Computed values

1. bare Pd(111), In atom (in CH3In; bonded to C, and to 3 Pd of the surface) of reacted InMe3 (split into CH3In (on Pd) and 2 × CH3 (on Pd)), coverage 0.95 per nm²: RPBE ΔSCF on r²SCAN+rVV10 geometries (remark: its lab check passed, but had no case like this; its calibration, in a metal, may not carry over; other products may be lower) In 3d5/2 binding energy (referenced to the Fermi level, calibrated to one measured line) 443.85 eV
2. clean (110) surface of InP, surface In atom (bonded to 3 P, and to In of the adsorbate; level with the adsorbate-free surface's top heavy atom) beside reacted InMe3 (split into C2H6In (on In and P) and CH3 (on P)), surface coverage 0.68 nm⁻²: r²SCAN ΔSCF on r²SCAN+rVV10 geometries (remark: its lab check passed, but had no case like this; its calibration, in a metal, may not carry over; other products may be lower) BE(In 3d5/2) relative to E_vac of the surface prior to adsorption (single-line experimental calibration) 448.67 eV
3. clean (111) facet of bixbyite-structured In2O3, surface In atom (bonded to 5 O, and to I of the adsorbate; 1.0 Å below the adsorbate-free surface's top heavy atom) beside reacted SiH2I2 (split into H2ISi (on O) and I (on In)), surface coverage 0.56 nm⁻²: HSE06 ΔSCF on r²SCAN+rVV10 geometries (remark: its lab check passed, but had no case like this; its calibration, in a metal, may not carry over; other products may be lower) BE(In 3d5/2) relative to E_vac of the surface prior to adsorption (single-line experimental calibration) 449.54 eV
4. α-cristobalite SiO2(101) with 4.9 single silanols per nm², In atom (bonded to 3 Br, and to O of the surface) of intact adsorbed InBr3, coverage 0.61 per nm²: PBEsol ΔSCF on r²SCAN+rVV10 geometries (remark: its lab check passed, but had no case like this; its calibration, in a metal, may not carry over) BE(In 3d5/2) relative to E_vac of the surface prior to adsorption (single-line experimental calibration) 451.50 eV
5. adsorbate-free CoSi2(111) cut to expose an intact Si-Co-Si sandwich layer, In atom (bonded to 3 C, and to Co of the surface) of intact adsorbed InMe3, surface coverage 0.91 nm⁻²: r²SCAN ΔSCF on r²SCAN+rVV10 geometries (remark: its lab check passed, but had no case like this; its calibration, in a metal, may not carry over; at best metastable, as a reacted form is lower) In 3d5/2 binding energy (referenced to the Fermi level, calibrated to one measured line) 442.37 eV